r2SCAN+SOC run on tetragonal Cs₂WSBr₅ in I4mm, As atom occupying a S lattice site (As(S)), substituted fraction x = 1/4 (remark: doubtful: it includes the strain energy of another functional's geometry) finished: substitution energy E_sub = 1.6 eV
r2SCAN run on monoclinic Sr₂Ni₂Sn₂N in C2/m finished: a-axis lattice constant = 11.61 Å, b-axis length = 4.164 Å, lattice constant c = 7.539 Å, crystal density = 5.969 g cm⁻³, mean distance to the closest neighbouring atom = 2.259 Å, lattice angle β of the conventional cell = 123.8 degrees
HISS run on rhombohedral In₇GaSe₈ in R3m finished: effective mass of electrons = 0.15 m_e
HISS run on monoclinic Hf₃WC₄ (0 1 0) in C2/m, film thickness 8.0 Å finished: calculated E_g = 0.0 eV
HSE03 run on orthorhombic Ge₅Si₂C in Cmm2, neutral C vacancy (V(C)), periodic cell with 32 atoms (remark: doubtful: a label or description may not fit the structure that was computed) finished: DOS near E_F (about ±0.4 eV) = 0.144 states/eV per atom
MGGAC run on chalcopyrite cadmium silicon diarsenide, Hf atom occupying a Cd lattice site (Hf(Cd)), substituted fraction x = 1/10 finished: net μ_spin per cell = 2 μ_B, largest local spin magnetic moment μ_spin = 0.856 μ_B
r2SCAN+D3(BJ) run on monoclinic Al₂Ti₂GeO₉ in C2/m, S atom occupying an O lattice site (S(O)) (site 3 of 7), substituted fraction x = 1/18 finished: substitution energy E_sub = 3.0 eV
PBEsol run on orthorhombic cadmium(II) sulfide in Cmc2₁ finished: directional harmonic mean hole mass ⟨1/m_h*⟩⁻¹ = 0.320 m_e [expt.: CdS (wurtzite, P63mc): hole mass 0.8 m_e]
PET-OMat-S (machine-learned potential) run on rhombohedral Cr₂GaN in R3m finished: volume per atom = 11 A^3/atom
r2SCAN run on monoclinic Ba₂SrPbSe₄ in P2/m, neutral Ba vacancy (V(Ba)) (site 2 of 2), 32-atom supercell, elemental reference states finished: formation energy E_f = 7.2 eV
rMS-RPBEl run on Pt₆Ni₂Al, film with its surfaces parallel to the (001) planes, approximately 8 Å thick, indexed in the ordered unit cell, with Rh on the outermost Pt sites finished: DOS near E_F (about ±0.2 eV) = 1.454 states/eV per atom
PET-OMat-S (machine-learned potential) run on ThCl4 in I41/a, (100) surface, 6.4 Å film (remark: doubtful: the cells may differ in a second way, such as a distortion that only some of them made, so their differences needn't come from the stated change) finished: γ_surf = 0.0 J/m²
PET-OMat-S (machine-learned potential) run on orthorhombic Co₄Ni₃Pt₃ in Cmmm finished: polycrystalline transverse sound velocity = 2.642 km/s, Debye temperature from elastic wave velocities = 378.5 K
r2SCAN run on Sr4IrO6 in R-3c, Pb substituting for Ir, 1 in 4 finished: net μ_spin per cell = 3 μ_B, largest local spin magnetic moment μ_spin = 0.645 μ_B
r2SCAN+SOC run on tetragonal La₂AuGe (1 1 0) in P4/mmm, film thickness 10.3 Å (remark: doubtful: it includes the strain energy of another functional's geometry) finished: γ_surf = 0.7 J/m²
HSE06 run on monoclinic Sr₂ZrSnO₆ in P2₁/c finished: a-axis lattice constant = 5.745 Å, b-axis length = 5.773 Å, lattice constant c = 9.954 Å, crystal density = 5.924 g cm⁻³, mean distance to the closest neighbouring atom = 2.156 Å, lattice angle β of the conventional cell = 125.2 degrees
PBEsol run on monoclinic calcium metagermanate (0 0 1) in C2/c, film thickness 8.0 Å finished: γ_surf = 1.0 J/m²
PBEsol run on orthorhombic HfGa₂ (1 0 0) in Cmmm, film thickness 7.9 Å finished: DOS near E_F (about ±0.2 eV) = 0.573 states/eV per atom
r2SCAN run on PdAu12Ag3 in P4/mmm finished: a-axis lattice constant = 4.114 Å, lattice constant c = 16.34 Å
rev-vdW-DF2 run on tetragonal TaNb₂Ge₂ (1 0 0) in P4/mbm, film thickness 10.2 Å finished: work function = 4.5 eV
HSE06 run on Ag2InBSe4 in I-4, Tl substituting for In, 1 in 4 finished: calculated largest gap near E_F = 1.301 eV, calculated HOMO-LUMO gap = 1.301 eV
LDA run on Cr5Mn in Cmmm (remark: doubtful: it includes the strain energy of another functional's geometry) finished: formation energy per atom = 0.0 eV/atom
PET-OMat-S (machine-learned potential) run on tetragonal Cu₂ZnCl₄ in I-42m finished: formation energy per atom = -0.9 eV/atom
LAK run on tetragonal AuNi₅Te₈ in I-4m2, neutral Te vacancy (V(Te)) (next to 4 Ni), 28-atom supercell, elemental reference states (remark: doubtful: it includes the strain energy of another functional's geometry) finished: formation energy E_f = 1.5 eV
BEEF-vdW run on layered LiMoO₂ (10-10) in R-3m, film thickness 6.4 Å finished: DOS near E_F (about ±0.2 eV) = 0.392 states/eV per atom
HSEsol run on tetragonal Fe₄Rh₅Zn (1 1 0) in P4/mmm, film thickness 6.3 Å finished: work function = 4.7 eV
SevenNet-l3i5 (machine-learned potential) run on orthorhombic Pt₂GeSi (1 0 0) in Pmma, film thickness 4.9 Å finished: γ_surf = 0.7 J/m²
r2SCAN+SOC run on trigonal Ba₃ScHf₂O₉ in P-3m1 finished: DOS near E_F (about ±0.4 eV) = 0.618 states/eV per atom
PBEsol run on triclinic Fe₄CoNi₇ in P-1, neutral Ni vacancy (V(Ni)) (site 3 of 4), 24-atom supercell, elemental reference states finished: formation energy E_f = 2.1 eV
HSE06 run on Zr2Fe2Cu in C2/c finished: calculated E_g = 0.0 eV
r2SCAN+D3(BJ) run on rhombohedral InSbSeTe₂ in R-3m, two-dimensional structure, 1 monolayer (remark: doubtful) finished: VBM depth below vacuum = 5.6 eV
PBEsol+D3 run on monoclinic Ca₂LaSbO₆ (0 0 1) in P2₁/c, film thickness 4.1 Å finished: CBM depth below vacuum = 1.6 eV